formula & symmetry & system & theory & remark & γ$_{surf}$ [J/m²] \\
\hline
Sn5Te6 & C2/m & (110) surface & DFT-r2SCAN & - & 0.20 \\
Ca$_2$InPd$_2$ & C2/c & (100) surface plane & DFT-r2SCAN & - & 0.93 \\
GaGdZn & P6$_3$/mmc & (0001) surface plane & DFT-r2SCAN & - & 1.20 \\
Ta2Pd3Se8 & Pbam & (110) surface & DFT-r2SCAN & - & 0.15 \\
Sr4Cu2O7 & P21/c & (10-3) surface & r2SCAN+rVV10 & - & 1.16 \\
thallium antimonide (TlSb) & P6$_3$mc & (10-11) surface plane & DFT-r2SCAN & perhaps lowered by a distortion & 0.28 \\
Al$_2$HfZn & Cmcm & (010) surface plane & DFT-r2SCAN & - & 1.53 \\
Cu2MgSiTe4 (001) & I-42m & - & r2SCAN+rVV10 & - & 0.45 \\